Computed values

transition-state theory on r2SCAN+rVV10 gives the reaction O-[C3H9Si]* + InMe3 → O-InMe2* + [C3H9Si]Me (InMe3 = trimethylindium) at a full inhibitor layer of (dimethylamino)trimethylsilane (bound by SiMe3(NMe2) + H* → SiC3H9* + C2H7N; 2.5 per nm²), less one molecule per cell, on amorphous HfO2 with 6.7 OH per nm² (1.19 nm² cell, gas at 10 Pa) (remark: not checked against measurements; one patch of a glass that a learned potential made; with estimated vibrations) a log10 of the net rate per site in s⁻¹, ignoring competing reactions (150 °C) of -17.0, a log10 of the net rate per site in s⁻¹, ignoring competing reactions (250 °C) of -14.3 and a log10 of the net rate per site in s⁻¹, ignoring competing reactions (350 °C) of -12.4.